When calcium indium germanide (CaIn$_3$Ge$_4$) (P$\bar{3}$m1) is calculated with r²SCAN, the formation energy is -0.16 eV per atom.
When ScAsS (Pnma) is calculated with the RPA on the rivals' mixture (on r2SCAN's orbitals), the energy above the rivals' mixture by the RPA is 42 meV per atom.
When calcium titanium selenide (Ca$_2$TiSe$_4$) (Pbam) is calculated with r²SCAN, the volume is 24.7 Å³ per atom.
When Rh3V2O10 (P21/c) is calculated with r2SCAN+rVV10 (remark: the magnetic order is undecided), the largest atomic moment is 0.19 μB, the magnetisation is 0.06 T, the size of the spin polarisation at Fermi level is 100 % and the lead of parallel spins over the best other order is 0.0 meV per magnetic atom.